Calculated properties

At the GGA-PBE level, hexagonal Bi2InGaO6 (bismuth indium gallium oxide) (P-6m2) shows a hole mass (harmonic mean over directions) of 1.384 m_e.

At the GGA-PBEsol level, tetragonal Pb3ZrSn2O9 (lead zirconium tin oxide) (P4/mmm) shows a hole mass (harmonic mean over directions) of 1.645 m_e.

According to GGA-PBEsol, monoclinic Ga2Al2GeO8 (C2/m) (+1% uniaxial deformation along [010]) has a hole mass (harmonic mean over directions) of 2.801 m_e, an energy relative to the unstrained cell of 1.043 meV/atom and a uniaxial stress, positive in tension of 3.121 GPa.

According to GGA-PBEsol, monoclinic SbGaAlN3 (Cc) has a hole mass (harmonic mean over directions) of 1.127 m_e.